{"compound": "Cr2Sc2C3", "space_group": "C2/m", "method": "r2SCAN meta-GGA", "bulk modulus K [GPa]": 171}
{"compound": "thorium tritelluride (ThTe3)", "space_group": "P21/m", "method": "vdW-DF-cx", "magnetic moment per atom [Bohr magnetons per atom]": 0.0}
{"compound": "Na8GdGa6Ge5O24(CH4)(BH4)", "space_group": "P2", "method": "r2SCAN meta-GGA", "calculated bandgap energy [eV]": 3.3}
{"compound": "SrNd2O4", "space_group": "Pnma", "system": "(001) surface", "method": "r2SCAN meta-GGA", "surface energy [J m⁻²]": 0.8}